[PET-MAD-S 1.6 (machine-learned potential)] In2CS [R-3m, #166]: compression modulus = 105 GPa
[PET-OMat-S (machine-learned potential)] Ag3Cu3N2 [P-4m2, #115]: compression modulus = 88 GPa
[SevenNet-l3i5+D3(BJ) (machine-learned potential)] Ti2N2S [Cmc21, #36]: compression modulus = 39 GPa
[PET-OMAD-S (machine-learned potential)] Pb6S3SeTe2 [C2/m, #12]: compression modulus = 47 GPa